DFT results

At the DFT (r2SCAN) level, an unsupported nanowire of diameter 1.58 nm with its axis along [110], made of cubic TiN in Fm-3m (modeled as a periodic Ti31N31 cell of 62 atoms) (remark: magnetic here, unlike the bulk, perhaps spuriously) shows a max. site magnetic moment of 0.64 Bohr magnetons, a minimum local magnetic moment (negative if antiparallel to the largest) of -0.53 Bohr magnetons and a summed site magnetic moments Σm_i per 62-atom cell of 0.79 Bohr magnetons.
At the DFT (r2SCAN) level, an unsupported nanowire of diameter 1.02 nm with its axis along [100], made of cubic Nb3Al in Pm-3n (modeled as a periodic Al6Nb18 cell of 24 atoms) (remark: magnetic here, unlike the bulk, perhaps spuriously) shows a max. site magnetic moment of 0.48 Bohr magnetons, a minimum local magnetic moment (negative if antiparallel to the largest) of -0.18 Bohr magnetons and a summed site magnetic moments Σm_i per 24-atom cell of 2.23 Bohr magnetons.
According to RPBE on rescaled r²SCAN geometries, an unsupported nanowire of diameter 1.02 nm with its axis along [010], made of orthorhombic TiSi in Pnma (modeled as a periodic Ti10Si10 cell of 20 atoms) has a max. site magnetic moment of 0.84 Bohr magnetons, a minimum local magnetic moment (negative if antiparallel to the largest) of -0.70 Bohr magnetons and a summed site magnetic moments Σm_i per 20-atom cell of 0.07 Bohr magnetons.
According to DFT (r2SCAN), an unsupported nanowire of diameter 0.44 nm with its axis along [0001], made of hexagonal Ti in P63/mmc (4 atoms per unit cell) (remark: a lower magnetic state may have been missed; magnetic here, unlike the bulk, perhaps spuriously; another spin state competes) has a max. site magnetic moment of 0.64 Bohr magnetons, a minimum local magnetic moment (negative if antiparallel to the largest) of 0.01 Bohr magnetons and a summed site magnetic moments Σm_i per 4-atom cell of 1.93 Bohr magnetons.
At the RPBE on rescaled r²SCAN geometries level, a freestanding (001) thin film (t = 4.1 nm) of tetragonal TaAs in I41md (28 atomic layers thick, inequivalent surfaces, Ta termination on top) (remark: the relaxation wasn't fully converged) shows a max. site magnetic moment of 0.67 Bohr magnetons, a minimum local magnetic moment (negative if antiparallel to the largest) of -0.01 Bohr magnetons and a summed site magnetic moments Σm_i per 28-atom cell of 0.70 Bohr magnetons.
According to DFT (r2SCAN), mode I cleavage on (0001) in hexagonal VSi2 in P6222 (C40 structure, cleaved between layers 2.11 Å apart, both surfaces terminated by V and Si) (remark: r2SCAN probably overstates the clean faces' magnetism) has a largest site magnetic moment with the two halves pulled rigidly apart by 0.45 Å of 0.44 Bohr magnetons, a largest site magnetic moment with the two halves pulled rigidly apart by 0.51 Å of 0.47 Bohr magnetons, a largest site magnetic moment with the two halves pulled rigidly apart by 0.6 Å of 0.51 Bohr magnetons, a largest site magnetic moment with the two halves pulled rigidly apart by 0.8 Å of 0.68 Bohr magnetons, a largest site magnetic moment with the two halves pulled rigidly apart by 1.05 Å of 1.02 Bohr magnetons and a largest site magnetic moment with the two halves pulled rigidly apart by 1.4 Å of 1.27 Bohr magnetons.
According to DFT (PBEsol), cleavage fracture on a (0001) plane decorated with Pt_Co substitutional defects in hexagonal Co in P63/mmc (4.78 Pt atoms/nm² (1 per 4 primitive surface cells), charge-neutral supercell, cleaved between atomic layers 1.98 Å apart) has a largest site magnetic moment with the two halves pulled rigidly apart by 2.2 Å of 1.76 Bohr magnetons and a largest site magnetic moment with the two halves moved rigidly far apart of 1.76 Bohr magnetons.
At the DFT (r2SCAN) level, cleavage through a sheet of B on Si sites in the (001) plane of MoSi2 in I4/mmm (C11b structure, 2.44 B per nm² or 1 per 4 primitive cells of the plane, neutral cell, cut between atomic planes 1.33 Å apart, with Si outermost on both sides) shows a largest site magnetic moment with the two halves moved rigidly far apart of 0.15 Bohr magnetons.